{"compound": "KLiTl2O2", "space_group": "Cm", "method": "HSE06", "CBM effective mass [m_0]": 0.48}
{"compound": "RbY2InS4", "space_group": "P-6m2", "method": "PBEsol", "CBM effective mass [m_0]": 0.75}
{"compound": "AgLaTe2", "space_group": "R-3m", "method": "r2SCAN+D4", "CBM effective mass [m_0]": 0.61}
{"compound": "Na2AgCuSe2", "space_group": "P-6m2", "method": "HSE06", "CBM effective mass [m_0]": 0.10}